DFT results

[r²SCAN] NaLiCuF6 (P312), (11-20) surface, 5.0 Å film: magnetic moment = 0.11 μB per atom
[HSE06] monoclinic Cu2Au8Mn(110) (C2/m, monoclinic), film thickness 7.7 Å: magnetic moment = 0.43 μB per atom
[r2SCAN+rVV10] tetragonal NiCs2Cl5(100) (I4mm, tetragonal), film thickness 10.8 Å: magnetic moment = 0.12 μB per atom
[r²SCAN] Fe2Co3Pt2 (C2/m) (remark: doubtful: it relaxed to a cell whose proportions differ from the given one's by over 8%): magnetic moment = 1.77 μB per atom
[LDA] PtIr, (001) film, ca. 8 Å thick, outermost iridium exchanged for cobalt: magnetic moment = 0.54 μB per atom
[LDA] trigonal Ni2Co3Ir(11-20) (P3m1, trigonal), film thickness 3.8 Å: magnetic moment = 1.22 μB per atom
[HISS] Rb2NaMnH6 (P-3m1), (11-20) surface, 11.9 Å film: magnetic moment = 0.20 μB per atom
[r²SCAN] monoclinic Al5GaMn4(100) (C2/m, monoclinic), film thickness 17.7 Å: magnetic moment = 1.23 μB per atom